DFT results

* AlN (aluminum nitride), nickel substitutional on aluminum, charge 0, spin 3/2, about C3v symmetry, nucleus: Al with 4 N at 1.89 to 1.90 Å, 3.07 Å from the atom with the most spin, mean of 3 alike: DD-PBE0 on HSE06 geometries (remark: the isotropic part lacks core polarization) ²⁷Al isotropic hyperfine coupling constant 0.50 MHz, ²⁷Al anisotropic hyperfine constant b (A∥ = a + 2b) 0.63 MHz
* sapphire (alumina), lead substitutional on aluminum, charge 0, spin 1/2, about C3 symmetry, nucleus: Al with 6 O at 1.82 to 1.99 Å, 2.95 Å from the atom with the most spin, mean of 3 alike: PBEsol on HSE06 geometries (remark: the isotropic part lacks core polarization) ²⁷Al isotropic hyperfine coupling constant -4.29 MHz, ²⁷Al anisotropic hyperfine constant b (A∥ = a + 2b) 0.33 MHz
* 4H-silicon carbide [No. 186], defect pair of an aluminum substitutional on silicon and a silicon-on-carbon antisite, 4H polytype, charge 0, spin 1/2, on the quasi-cubic site of C and the quasi-cubic site of Si, about C3v symmetry, nucleus: Al with 3 C at 1.93 Å and 1 Si at 2.36 Å, part of the defect, 2.36 Å from the atom with the most spin: HSE06 (remark: the isotropic part lacks core polarization) ²⁷Al isotropic hyperfine coupling constant -21.3 MHz, ²⁷Al anisotropic hyperfine constant b (A∥ = a + 2b) 18.1 MHz
* cubic yttrium oxide, defect pair of an aluminum substitutional on yttrium and an oxygen self-interstitial, charge +1, spin 1/2, on the Y site with 6 O at a mean 2.28 Å, about C1 symmetry, nucleus: Al with 5 O at 1.82 to 2.09 Å, part of the defect, 3.03 Å from the atom with the most spin: HSE06 (remark: this charge is never the stable one; the isotropic part lacks core polarization) ²⁷Al isotropic hyperfine coupling constant -4.91 MHz, ²⁷Al anisotropic hyperfine constant b (A∥ = a + 2b) 0.44 MHz
* alpha-quartz SiO2 [P3221], Al on Si's site next to interstitial Li, charge -1, spin 1/2, about C1 symmetry, nucleus: Al with 4 O at 1.70 to 1.76 Å and 1 Li at 2.56 Å, part of the defect, 5.06 Å from the atom with the most spin: r²SCAN on HSE06 geometries (remark: this charge is never the stable one; the isotropic part lacks core polarization) ²⁷Al isotropic hyperfine coupling constant 0.34 MHz, ²⁷Al anisotropic hyperfine constant b (A∥ = a + 2b) 0.17 MHz
* β-gallium oxide [No. 12], defect pair of an aluminum substitutional on gallium and a calcium substitutional on gallium, charge +1, spin 1, on the Ga site with 6 O at a mean 2.00 Å and the Ga site with 6 O at a mean 2.00 Å, about C1 symmetry, nucleus: Al with 6 O at 1.88 to 1.96 Å, part of the defect, 5.24 Å from the atom with the most spin: PBEsol on HSE06 geometries (remark: the isotropic part lacks core polarization) ²⁷Al isotropic hyperfine coupling constant -6.59 MHz, ²⁷Al anisotropic hyperfine constant b (A∥ = a + 2b) 0.35 MHz